DFT results

Zn₂CdTe₃ [Cc]; bond-order (force field); lowest zone-centre optic mode frequency (negative when imaginary) 53.12 cm⁻¹